Calculated properties

Calculations on SnCu4Sb10 (space group R3m) with PET-OMat-S (machine-learned potential) yield a bulk elastic modulus of 33 GPa.